CrGaO3 in R3c, ion: O, by: vacancy, directions: 1 by HSE06 (on a learned potential's structures, which DFT didn't relax again where its forces were small, with any size correction from that potential's own relaxations, and in HSE06's lattice) (remark: here with no correction for the supercell's size) -> Em(V_O) along the lowest-barrier path (HSE06) 1.28 eV
Ca2As7I in P213 by hybrid DFT (HSE06) -> calculated min. direct gap 1.92 eV
Hg2V2C in P-3m1 by DFT (r2SCAN) -> formation enthalpy -0.27 eV/atom
LiPrSiO4 in I-4 by DFT (r2SCAN) -> B0 122 GPa
A-type Tm2SiO5 by DFT (r2SCAN) -> formation enthalpy -3.71 eV/atom
RbLiO2 in Pnma by hybrid DFT (HSE06) -> calculated band gap 4.42 eV
Al2CuNaS4 in Pc by DFT (r2SCAN) -> m*_DOS,e 0.28 m_e, m*_DOS,h 8.44 m_e, smallest splitting between the lowest and next conduction bands near the conduction band minimum 0.69 eV, lightest principal electron mass 0.24 m_e, electron effective mass in the heaviest direction 0.33 m_e, energy of the lowest opposite-spin conduction state above the conduction band minimum 0.00 eV
Hf3GeSi5(021) in F222 by DFT (r2SCAN) -> γ_surf 1.71 J/m2
SnPbRu4Zr2 in P4/mmm by DFT (r2SCAN) -> ρ_calc 11.17 g/cm3, energy relative to competing phases 14 meV/atom, E_coh 5.83 eV/atom
Mg8La(211) in I4/mmm by DFT (r2SCAN) -> vacuum work function 3.44 eV
1T-VSe2 in P-3m1, (0001) surface, slab: large by BEEF-vdW, on RPBE's structures -> adsorption energy ΔE_O calculated with the BEEF-vdW functional 1.35 eV, BEEF-vdW-computed energy of adsorption for OOH 4.25 eV, ΔΔE_ads(O − OOH) from DFT with BEEF-vdW -2.90 eV
Pd5AgAu3In in P4/nmm by DFT (r2SCAN) -> B0 156 GPa
MoP2 in Pm by DFT-PBEsol -> ρ_calc 5.47 g/cm3, energy relative to competing phases 199 meV/atom, N(EF) 0.24 per eV per atom
Ag3Sr4As3I2 in R3m by DFT-PBEsol -> formation enthalpy -1.02 eV/atom
orthorhombic InLiSe2 by DD-RSH-CAM with spin-orbit coupling -> calculated minimum direct energy gap less the fundamental gap with the dielectric-dependent range-separated hybrid DD-RSH-CAM 0.00 eV
Mo5Cu4O17(1-10) in P-1 by DFT (r2SCAN) -> γ_surf 0.40 J/m2
HfInAgS4(112) in P4122 by the study of adsorption in HSE06+D4 (starting from r2SCAN+rVV10's structures) -> adsorption energy E_ads of CO calculated using HSE06 with the D4 dispersion correction -0.71 eV
TiAu3NaTe4 in P-43m by r2SCAN+rVV10 -> total magnetic moment per atom 0.00 μB/atom
MoSiAs in Pnma by DFT (LDA) -> ρ_calc 7.47 g/cm3, energy relative to competing phases 164 meV/atom, N(EF) 0.56 per eV per atom
CdAgRhSi in F-43m by hybrid DFT (HSE06) -> calculated band gap 0.00 eV
K16Cd8Te15 in P1 by r2SCAN+rVV10 -> calculated band gap 1.72 eV
IrPS in P213 by r2SCAN+rVV10 -> mean surface energy of the equilibrium morphology 2.13 J/m2, surface area fraction of the dominant form on the equilibrium crystal shape 58 %, flatness of the equilibrium crystal shape 1, elongation of the Wulff shape 1, formation energy of a 5-nanometer particle -0.620 eV/atom
CoZnS2(110) in I-42d, slab: large by the study of adsorption in HSE06 (starting from r2SCAN+rVV10's structures) -> energy of adsorption of CO from the Heyd–Scuseria–Ernzerhof (HSE06) functional -0.73 eV
beta-SO3(10-3) by DFT (r2SCAN) -> γ_surf 0.03 J/m2